Computed values

RPBE gives C at the interface of a Σ13 (431)[-111] symmetric tilt bicrystal of fcc Cu (with 1.02 solute atoms per square nanometre) (remark: the same calculation in r2SCAN missed its lab check) a segregation energy from its most stable site in bulk Cu (negative if bound) (most stable site) of -0.60 eV.